Simulation summary

DFT (r2SCAN) predicts that triclinic Lu3ScS8 (space group P1) (in the YLu3S8 lattice) has a lowest optical phonon at the zone centre (negative if imaginary) of 67.03 cm⁻¹, a mean electronic relative permittivity of 6.691 and a long-wavelength refractive index (mean over directions) of 2.587.